DFT results

## B4 zinc oxide, N_i, charge 0, spin 1/2, about Cs symmetry, nucleus: Zn with 4 O at 1.93 to 1.97 Å, 2.69 Å from the atom with the most spin, mean of 2 alike
HSE06 results
quadrupole coupling eQVzz/h of ⁶⁷Zn: 26.1 MHz
field-gradient asymmetry η: 0.07
net spin on the atom (in its Voronoi cell): 0.011 electrons
net s spin on the atom (in its PAW sphere): 0.003 electrons
net p spin on the atom (in its PAW sphere): 0.005 electrons
net d spin on the atom (in its PAW sphere): 0.007 electrons